| compound | case | functional | remark | adsorbate–surface Cl–Hf bond length [Å] | z coordinate relative to the highest non-hydrogen atom of the slab without adsorbate [Å] |
|---|---|---|---|---|---|
| HfO2 (amorphous, 6.7 surface OH per nm²) | Cl atom (bonded to Hf of the surface) of reacted WCl6 (split into Cl5W (on Hf and O) and Cl (on Hf)), at a coverage of 0.84/nm² | r2SCAN+rVV10 | one small patch, and a learned potential made the glass; other products may be lower | 2.50 | 0.8 |